DFT results

Calculations on tricarbonyl(cycloheptatriene)molybdenum adsorbed on a full inhibitor layer of bis(dimethylamino)dimethylsilane (bound by SiMe2(NMe2)2 → SiC6H17N2* + ½ H2; 2.0 per nm²) on bare (110) face of molybdenum (1.54 nm² cell) with rev-vdW-DF2//r²SCAN+rVV10 (remark: not checked against measurements; it binds more strongly between the inhibitors) yield a molecular adsorption energy (negative if bound) of -0.59 eV. With ωB97M-V//r²SCAN+rVV10, we obtain for isopropanol adsorbed on amorphous SiO$_{2}$ surface bearing 4.1 OH groups per nm² (1.45 nm² cell) (remark: not checked against measurements; one patch of a glass that a learned potential made; the slab has a lower form) a molecular adsorption energy (negative if bound) of -1.06 eV. With r²SCAN+rVV10, we obtain for (cyclopentadienyl)tris(dimethylamido)hafnium adsorbed on a full inhibitor layer of butylamine (bound by BuNH2 → C4H10N* + ½ H2; 6.1 per nm²), less one molecule per cell, on bare (111) face of copper (1.48 nm² cell) (remark: not checked against measurements) a molecular adsorption energy (negative if bound) of -0.56 eV. With r²SCAN+rVV10, we obtain for H2 adsorbed on a full inhibitor layer of acetic acid (bound by AcOH + OH* → C2H3O2* + H2O; 5.6 per nm²) on OH-covered Cu$_{2}$O(100) (5.6 bridging OH per nm²), a model for native Cu oxide (1.43 nm² cell) (remark: this method missed its lab check on layers' densities and losses; the reference surface relaxed to a lower form) a molecular adsorption energy (negative if bound) of -0.05 eV. Calculations on pivalic acid adsorbed on amorphous HfO$_{2}$ surface bearing 6.7 OH groups per nm² (1.19 nm² cell) with rev-vdW-DF2//r²SCAN+rVV10 (remark: not checked against measurements; one patch of a glass that a learned potential made) yield a molecular adsorption energy (negative if bound) of -1.35 eV. With optB88-vdW//r²SCAN+rVV10, we obtain for bis(cyclopentadienyl)dimethylhafnium adsorbed on a full inhibitor layer of butanethiol (bound by BuSH → C4H9* + S* + ½ H2; 2.7 per nm²), less one molecule per cell, on bare (110) face of tungsten (1.48 nm² cell) (remark: not checked against measurements) a molecular adsorption energy (negative if bound) of -1.35 eV. Calculations on acetic acid adsorbed on bare (0001) face of cobalt (0.84 nm² cell) with rev-vdW-DF2//r²SCAN+rVV10 (remark: this method missed its lab check on desorption) yield a molecular adsorption energy (negative if bound) of -0.72 eV. Calculations on GeH4 adsorbed on Ge(100)-(2×1):H with one H per dimer atom (1.28 nm² cell) with HSE06-D3(BJ)//r²SCAN+rVV10 (remark: not checked against measurements) yield a molecular adsorption energy (negative if bound) of -0.32 eV. With rev-vdW-DF2//r²SCAN+rVV10, we obtain for tris(dimethylamino)silane adsorbed on amorphous Si$_{3}$N$_{4}$ film surface with NH$_{2}$ and NH site densities of 4.3 and 4.3 nm⁻², respectively (1.16 nm² cell) (remark: not checked against measurements; one patch of a glass that a learned potential made; the reference surface relaxed to a lower form; the slab has a lower form) a molecular adsorption energy (negative if bound) of -0.71 eV. With ωB97M-V//r²SCAN+rVV10, we obtain for HfCl4 adsorbed on amorphous WO$_{3}$ with an OH density of 4.1 nm⁻², as a model of native W oxide (1.46 nm² cell) (remark: not checked against measurements; one patch of a glass that a learned potential made) a molecular adsorption energy (negative if bound) of -1.25 eV. With ωB97M-V//r²SCAN+rVV10, we obtain for PCl3 adsorbed on (110)-oriented silicon terminated with one hydrogen per topmost surface atom (1.25 nm² cell) (remark: not checked against measurements) a molecular adsorption energy (negative if bound) of -0.36 eV. With optB88-vdW//r²SCAN+rVV10, we obtain for tricarbonyl(trimethylenemethane)ruthenium adsorbed on a full inhibitor layer of trichloro(propyl)silane (bound by Si(nPr)Cl3 → SiC3H7Cl2* + Cl*; 1.7 per nm²) on bare TiN(100) (1.78 nm² cell) (remark: not checked against measurements) a molecular adsorption energy (negative if bound) of -1.19 eV.